Calculated properties

## Au3In4 (R-3m)
PBEsol results
calculated bandgap: 0.0 eV

## Al2GaSb3 (I-4m2, No. 119)
r2SCAN results
mass per unit volume: 4.612 g cm⁻³
avg. NN distance rNN: 2.669 angstrom
cell parameter a: 4.366 angstrom
lattice parameter c: 18.47 angstrom
average distance from the Sb site to its 4 nearest neighbors: 2.671 angstrom

## ordered CaSn2Se2.5S0.5 (Cmmm, No. 65)
PBEsol results
volume per atom: 26 Å3/atom

## HgSn2Pb2Se5 (Cm, No. 8)
PET-MAD-S 1.6 (machine-learned potential) results
remark: without LO-TO splitting
maximum zone-center phonon frequency (no LO-TO splitting): 217 cm-1

## ordered H2Mg0.5Cd0.5O2 (P1, No. 1)
MACE-MPA-0 (machine-learned potential) results
bulk modulus B: 64 GPa

## Ni2TaSi2 (I4/mmm, No. 139)
r2SCAN results
volume per atom: 13 Å3/atom

## Rb2KBP2 (I4/mmm, No. 139)
PET-OMat-S (machine-learned potential) results
remark: doubtful: the cell is unstable against strain in DFT
stiffness matrix element C11: 22.33 GPa
stiffness matrix element C12: 5.61 GPa
stiffness matrix element C13: 12.91 GPa
stiffness matrix element C33: 45.98 GPa
stiffness matrix element C44: -44.19 GPa

## CsVAs2 (Fd-3m)
OFR2 results
electronic DOS in a window of about ±0.2 eV centered on the Fermi energy: 0.536 states/eV per atom